{"formula": "distorted cubic TaN(100) without adsorbates", "case": "surface Ta atom (bonded to 5 N, and to Cl of the adsorbate; 0.6 Å below the adsorbate-free surface's top heavy atom; one of 3 alike) beside reacted SiHCl3 (split into Cl2HSi (on Ta) and Cl (on Ta)), coverage 0.65 per nm²", "xc": "PBEsol ΔSCF on r2SCAN+rVV10 geometries", "remark": "its lab check passed, but had no case like this; the thin slab distorts; the surface is metastable, as it has a lower form; the slab is probably too thin, so it may be 0.4 eV off; other products may be lower", "core-level Ta 4f7/2 binding-energy shift (relative to the substrate's own line) [eV]": -0.05}